r²SCAN gives a (105) slab of Au3Mg2 (I4/mmm) an E_vac − EF of 4.3 eV.